Task: estimate the WC result for Na substituting for La in double perovskite MgLa2GeO6 (1 in 8) (remark: doubtful: the moment doesn't fit the electron count, so bands are partly filled on this k-mesh).
Answer: calculated widest gap in the density of states around E_F 4.367 eV and calculated E_gap (HOMO-LUMO) 0.000 eV

Q: What does optB86b-vdW give for six-layer hexagonal BaRuO3?
A: The density of states within about 0.4 eV of the Fermi energy is 0.671 states/eV per atom.

Q: What does r²SCAN+D3(BJ) give for the (100) surface plane of In2GaAs3 (Cmc21) (8.2 Å film)?
A: The calculated minimum direct band gap is 1.525 eV.

Task: estimate the LDA result for the (100) surface of W2Mo (I4/mmm) (11.0 Å film) (remark: doubtful: it includes the strain energy of another functional's geometry).
Answer: γ_surf 4.17 J/m²